We ran SCAN0 on AgAlGeS₄ (space group I4̄, No. 82) (+2% uniaxial strain along [001], other dimensions held) and found that its calculated E_gap is 4.11 eV.

When HfZr₂CoNi₂Al₃ (space group Amm2, No. 38) (+2% biaxial strain in the (001) plane, other dimensions held) is calculated with PBEsol+DMFT, the maximum dynamically screened moment of a d shell in the paramagnetic state is 0.140 Bohr magnetons, the instantaneous d-shell moment (maximum over sites) is 1.367 Bohr magnetons and the quasiparticle mass enhancement factor m*/mb is 1.132.

We ran r2SCAN+rVV10 on Ni2Se3 (space group R-3m) (on the lattice of Pd2Se3) and found that its electronic DOS in a window of about ±0.2 eV centered on the Fermi energy is 0.572 states/eV per atom.

When GaAl₄As₂Sb₃ (space group I4̄m2, No. 119) is calculated with DFT-PBEsol, the ΔHf is -0.18 eV per atom.

When Fr₂ZrH₆ (space group P3̄m1, No. 164) is calculated with DFT-r2SCAN, the ΔHf is -0.13 eV per atom.

When Ca₂AgPt₃ (space group R3̄m, No. 166) is calculated with DFT-PBEsol, the C33 is 205.6 GPa, the C44 is 43.81 GPa, the Poisson's ratio from the Hill-averaged bulk and shear moduli is 0.309, the longitudinal sound speed in the polycrystalline material is 4.222 km s⁻¹, the polycrystalline shear wave velocity is 2.218 km s⁻¹ and the ΘD (elastic) is 277.5 K.

We ran PBEsol+DMFT on CrFe₂Co (space group I4̄m2, No. 119) (on the lattice of CrFe2Rh) and found that its maximum dynamically screened moment of a d shell in the paramagnetic state is 1.402 Bohr magnetons, its instantaneous d-shell moment (maximum over sites) is 2.336 Bohr magnetons and its quasiparticle mass enhancement factor m*/mb is 2.681.

When TmTlTe₂ (space group R3̄m, No. 166) is calculated with MACE-MPA-0 (machine-learned potential) (remark: not the ground state), the volume is 34.7 Å3/atom.